Computed values

tetragonal O6Pb2SiTi [P4/mmm, #123] by DFT-PBEsol -> volumetric mass density 8.716 g/cc, average nearest-neighbor distance 2.014 Å, length of lattice vector a 3.857 Å, lattice constant c 7.511 Å, average nearest-neighbor distance at the 6-coordinate Si site 1.866 Å
monoclinic C2Ge2HfSi3 [Pm, #6] by DFT-r2SCAN -> volumetric mass density 5.461 g/cc, average nearest-neighbor distance 2.038 Å, length of lattice vector a 5.170 Å, b 3.586 Å, lattice constant c 7.090 Å, angle β between the conventional lattice vectors a and c 91.83 deg
monoclinic ordered Ge0.875Sn0.125 [Cm, #8] by DFT-PBEsol -> volumetric mass density 5.368 g/cc, average nearest-neighbor distance 2.474 Å, length of lattice vector a 13.57 Å, b 4.090 Å, lattice constant c 7.100 Å, angle β between the conventional lattice vectors a and c 99.97 deg
CoNi2Si6 [Cmmm] by DFT (LDA) -> volumetric mass density 5.080 g/cc, average nearest-neighbor distance 2.289 Å, length of lattice vector a 5.319 Å, b 15.97 Å, lattice constant c 5.309 Å
1T-MoS2 by PBE+D3(BJ) -> volumetric mass density 5.263 g/cc, average nearest-neighbor distance 2.415 Å, length of lattice vector a 3.173 Å, lattice constant c 5.791 Å, closest interatomic contact involving molybdenum 2.415 Å [experiment: a = 3.19, c = 5.945 Å (1T, single crystal, single-crystal X-ray diffraction); MoS2 (P63/mmc): density = 5.024 g/cm³]
hcp Sc [P63/mmc, #194] by DFT-PBEsol -> volumetric mass density 3.155 g/cc, average nearest-neighbor distance 3.168 Å, length of lattice vector a 3.279 Å, lattice constant c 5.080 Å, average nearest-neighbor distance at the 12-coordinate Sc site 3.224 Å [experiment: density = 2.985 g/cm³ (hcp), a = 3.308, c = 5.267 Å (hcp, 298 K)]
Ba2SnPbO6 [Fm-3m], +1.6% biaxial strain in the (110) plane by DFT-PBEsol -> volumetric mass density 7.641 g/cc, average nearest-neighbor distance 2.249 Å, min. O–1NN distance 2.060 Å, longest O–neighbour distance in the first coordination sphere 2.185 Å, strain along the (110) plane normal -1.041 %
monoclinic HfO4W [P21/c, #14] by DFT-PBEsol -> volumetric mass density 9.995 g/cc, average nearest-neighbor distance 2.008 Å, length of lattice vector a 5.696 Å, b 4.842 Å, lattice constant c 5.736 Å, angle β between the conventional lattice vectors a and c 116.4 deg
rhombohedral LuScTe2 [R-3m, #166] by DFT-PBEsol -> volumetric mass density 7.734 g/cc, average nearest-neighbor distance 2.928 Å, length of lattice vector a 4.160 Å, lattice constant c 20.42 Å, average nearest-neighbor distance at the 6-coordinate Lu site 2.975 Å
tetragonal Co2TaTi [P4/mmm, #123] by DFT-PBEsol (remark: not the ground state) -> volumetric mass density 10.81 g/cc, average nearest-neighbor distance 2.586 Å, length of lattice vector a 4.256 Å, lattice constant c 2.940 Å, average nearest-neighbor distance at the 8-coordinate Ta site 2.586 Å
hexagonal InTe [P63/mmc, #194] by PBE+D3(BJ) -> volumetric mass density 5.682 g/cc, average nearest-neighbor distance 2.825 Å, length of lattice vector a 4.313 Å, lattice constant c 17.59 Å, average nearest-neighbor distance at the 3-coordinate Te site 2.860 Å [experiment: InTe (tetragonal, I4/mcm): density = 6.29 g/cm³]
tetragonal C2HgSc [P4/nmm, #129] by DFT-PBE -> volumetric mass density 6.687 g/cc, average nearest-neighbor distance 1.840 Å, length of lattice vector a 3.675 Å, lattice constant c 9.911 Å, average nearest-neighbor distance at the 8-coordinate Hg site 2.987 Å
rhombohedral Ge2PbSn [R3m, #160] by DFT-PBEsol -> volumetric mass density 6.509 g/cc, average nearest-neighbor distance 2.678 Å, length of lattice vector a 4.394 Å, lattice constant c 43.14 Å, average nearest-neighbor distance at the 4-coordinate Pb site 2.715 Å
RuCoB2 [I-4m2] by DFT-PBEsol -> volumetric mass density 8.732 g/cc, average nearest-neighbor distance 1.957 Å, length of lattice vector a 2.933 Å, lattice constant c 16.06 Å, average nearest-neighbor distance at the 7-coordinate Ru site 2.288 Å
gray As [R-3m] by DFT-PBE -> volumetric mass density 5.511 g/cc, average nearest-neighbor distance 2.555 Å, length of lattice vector a 3.817 Å, lattice constant c 10.74 Å, average nearest-neighbor distance at the 3-coordinate As site 2.555 Å [experiment: density = 5.727 g/cm³ (α, 293 K), a = 3.762, c = 10.542 Å (α-As (hR2-As type), 298 K)]
trigonal Cd3SSeTe [P3m1, #156] by DFT-r2SCAN -> volumetric mass density 5.363 g/cc, average nearest-neighbor distance 2.651 Å, length of lattice vector a 4.385 Å, lattice constant c 21.42 Å, average nearest-neighbor distance at the 4-coordinate Cd site 2.687 Å